HISS gives F on O's site next to interstitial H in HfZrO4 (Pc) (on the O site with 1 Hf + 2 Zr neighbours at a mean 2.11 Å, net spin 1 μB at charge -1 and 0 μB at charge -2) (remark: one charge is never the lowest (negative U); this method missed its lab check) a (−1/−2) CTL above the VBM of 5.83 eV and a (−1/−2) CTL below the CBM of 0.67 eV.